crystal; system; functional; remark; result
diffusion of the pair of substitutional Cu and a vacancy on Ta sites along the (10-12) twin boundary in WC-type TaN; -; RPBE; "not checked against measurements; the defect probably lies lower away from the boundary; not relaxed in its magnetic state"; "migration barrier along the easiest direction, referenced to bulk 0.37 eV; migration barrier in the easiest direction minus the bulk's, plus the segregation energy -0.87 eV"
H2PO4⁻ attack on cluster-modeled low-k organosilicate (Si(CH3)2(OH)-OSiH3) in water with Si-O bond rupture; 3 added explicit waters, c(etchant) = 1 mol/L, along the associative path; LC-ωPBE-D3(BJ)/SMD//B3LYP-D4; this method missed its lab check; "relative Gibbs energy of the pre-reactive complex (25 °C, separated reactants as zero) 10.5 kJ mol⁻¹; Gibbs free energy of the first intermediate (adduct) relative to the separated reactants at 25 °C 90.5 kJ mol⁻¹; G_rel of the 2nd TS (H transfer, 25 °C, reference: reactants at infinite separation) 95.5 kJ mol⁻¹; ΔG of the second intermediate vs. separated reactants (adduct, 25 °C) 69.7 kJ mol⁻¹; G(TS3, Si-O breaking) − ΣG(isolated reactants) at 25 °C 98.2 kJ mol⁻¹; relative free energy of the product complex (PC) at 25 °C, with the sum of the isolated reactants set to zero 19.1 kJ mol⁻¹"